| compound | space group | case | method | remark | result |
|---|---|---|---|---|---|
| bare wurtzite ZnO(10-10) surface | - | C atom (in C4H10N; bonded to 2 H, N and C; one of 2 alike) of the adsorbed product of the step SiH2(NEt2)2 → SiH2(NEt2)* + NEt2*, coverage 0.75 per nm² | PBEsol ΔSCF on r2SCAN+rVV10 geometries | not checked against measurements; the product may have lower forms | C 1s binding energy shift relative to gas-phase SiH2[N(C2H5)2]2 (C bonded to 2 H, N and C) -0.97 eV |
| InSb (F-43m) with Cd on 3.12% of the In sites (4.5×10²⁰ cm⁻³) | - | periodic array of neutral dopants, at the undoped r2SCAN+rVV10 lattice, no spin-orbit coupling | LAK on r2SCAN geometries | the same calculation in HSE06 missed its lab check | calculated hole-induced band gap change in the pristine host (jellium model, equal carrier density) -0.002 eV; absorption-edge upshift ΔE (undoped host + jellium, same hole concentration p) 0.397 eV; m*_opt (undoped host + jellium, same hole concentration) 0.381 m₀; unscreened intraband plasma energy ħω_p of the undoped host cell charged with an equal number of holes in jellium 1.28 eV |
| amorphous Ru60W15C25 | - | melt-quenched | LDA on PBEsol geometries | some light atoms bonded to each other; a learned potential made the glass | DOS(E_F) 0.73 states/(eV atom) |
| cubic ZnS (F-43m) with a 3.12% Cl fraction on the S sublattice (8.0×10²⁰ cm⁻³) | - | periodic array of neutral dopants, at the undoped r2SCAN lattice, no spin-orbit coupling | r2SCAN | not checked against measurements; the sampled k-points may miss some valleys | Fermi energy measured from the bottom of the conduction band 0.989 eV |
| Al7BN8 | Cm | C on N's site, an ordered alloy, on the 2a site with 1 B + 3 Al neighbours at a mean 1.83 Å | r2SCAN | - | QTAIM charge of the C atom with the defect in the +5 charge state 0.63 e |
| Si(110), with one H on each top Si atom | - | etch step (*Si)(*SiH)2SiF + HF(g) + NH3(g) → (*SiH)2SiF2 + *SiH + NH3(g) (HF breaking the Si-Si back bond, with NH3 as the proton's relay), 1.25 nm² cell | r2SCAN+rVV10 | not checked against measurements | coadsorption energy E_coads of both reactant molecules (negative = bound) -0.99 eV; reaction energy from separated reactants to separated products -1.01 eV; E(adsorbed products) − E(separated reactants) -1.20 eV; E_des of the gaseous product 0.19 eV |
| non-crystalline Ga2O3 | - | O atom (of a hydroxyl; neighbours Ga at 1.87 Å (which has 4 O), Ga at 1.98 Å (5 O); H at 0.983 Å; 0.98 Å from the defect) at interstitial H (charge +1; as a hydroxyl; nearest metals Ga at 2.4 Å, Ga at 2.5 Å, Ga at 2.8 Å, Ga at 3.0 Å and Ga at 3.1 Å) | HSE06 on r2SCAN geometries | such values missed their lab check; a learned potential made the glass; includes a lasting rearrangement of the glass | electric quadrupole coupling constant C_Q of the O-17 nucleus 6.62 MHz; quadrupolar asymmetry 0.73 |
| (111) BaF2 | - | ligand transfer F* + BCl3 → Cl* + BFCl2, which hands Cl to a top Ba atom (originally bonded to 7 F), 1.48 nm² cell | rev-vdW-DF2//r2SCAN+rVV10 | r2SCAN+rVV10 missed its lab check on barriers; a lower path may exist; the saddle may be that of another motion | activation energy from the adsorbed state 0.40 eV; transition state energy with respect to the separated reactants -1.00 eV; reverse barrier from an intermediate 0.10 eV |
| gaseous ZrCl3(dmae) | - | name: trichloro(2-dimethylaminoethoxo)zirconium | G0W0@ωB97X-D3(BJ)//ωB97X-D3(BJ) | not checked against measurements | binding energy of occupied level 1, counted from the highest, with levels of like energy grouped 10.8 eV; binding energy of occupied level 2, counted from the highest, with levels of like energy grouped 11.1 eV; binding energy of occupied level 3, counted from the highest, with levels of like energy grouped 11.4 eV; binding energy of occupied level 4, counted from the highest, with levels of like energy grouped 11.6 eV; binding energy of occupied level 5, counted from the highest, with levels of like energy grouped 11.9 eV; binding energy of occupied level 6, counted from the highest, with levels of like energy grouped 12.0 eV |
| BAs (F-43m) with Si on 1.56% of the As sites (5.7×10²⁰ cm⁻³) | - | periodic array of neutral dopants, at the undoped r2SCAN lattice, no spin-orbit coupling | r2SCAN | not checked against measurements | depth of E_F below the valence-band edge for rigid undoped-host bands with the same hole count 0.252 eV; electronic density of states at E_F from the undoped band structure, held rigid with the same number of valence band holes 3.5e+21 per eV per cm³ |
| silicon carbide | P63mc | Mo_Si at the C core of the vacancy-type Frank partial, 4H polytype, Burgers vector 1/4[0001], line along ⟨11-20⟩, fault plane (0001), lowest core structure found, one defect per 12.3 Å of line | HSE06 on r2SCAN geometries | not checked against measurements | thermodynamically stable defect charge state at the core, midgap Fermi level 0.00 e; equilibrium charge state q in the bulk for E_F = E_VBM + E_g/2 0.00 e; core-site defect level (+1/0) above bulk E_v 1.01 eV; ε(+2/+1) − E_VBM in the bulk 0.54 eV; ε(+1/0) − E_VBM in the bulk 1.19 eV; ε(0/-1) − E_VBM in the bulk 3.08 eV |
| ruthenium monosilicide | Pm-3m | vacancy-assisted Ir migration, on Ru's site, paired with a vacancy of Ru, rich limits set by the pure elements or spontaneous vacancies, ignoring other compounds | PBEsol on r2SCAN geometries | the same calculation in r2SCAN missed its lab check; an upper bound; diffusion in real samples may be far faster | Q with thermal equilibrium vacancies (Ru-rich limit) 5.39 eV; Q with thermal equilibrium vacancies (Si-rich limit) 4.47 eV |
| GaN(0001), with three Cl for every four top Ga atoms | - | reaction Ga* + Cl* + Hdmae(g) → Ga(dmae)* + HCl(g) (dmae = 2-dimethylaminoethoxide) at a top Ga atom (originally bonded to 3 N and 2 Cl), 1.05 nm² cell | HSE06-D3(BJ)//r2SCAN+rVV10 | not checked against measurements; the polar slab has an unscreened field | ligand-uptake reaction energy 0.23 eV |
| Li-doped wurtzite ZnO with 4.17% cation substitution and compensating O vacancies on 2.08% of O sites | - | stress-free, one quasi-random Zn46Li2O47 cell | PBEsol | the same calculation in r2SCAN+rVV10 missed its lab check | ion-clamped dielectric constant perpendicular to c 5.11; electronic contribution-only relative permittivity ε_∞,33, 3 ∥ c 5.13 |
| C | Fd-3m | Mo on C's site, charge 0, spin 1, about Td symmetry, nucleus: C with 4 C at 1.53 to 1.55 Å, 4.38 Å from the atom with the most spin, mean of 12 alike | DD-PBE0 on HSE06 geometries | - | A_iso(¹³C) 0.69 MHz; ¹³C anisotropic hyperfine parameter b (A∥ = a + 2b) 0.22 MHz; atomic spin population (Voronoi partitioning) 0.000 electrons |
| Si dangling bond with three N back-bonds plus an added H atom near the interface between Si3N4 and the polar faces of GaN | - | 5.1 Å into the amorphous Si3N4 from interface 2, the N face, (000-1), of GaN against Si3N4 | r2SCAN | one site in one model; a lower structure may be missing; a form with H as a separate proton is probably lower; not checked against measurements | E_b,H (positive if bound) w.r.t. interstitial H 1.8 Å into amorphous Si3N4 at E_F = E_V(GaN) -2.17 eV |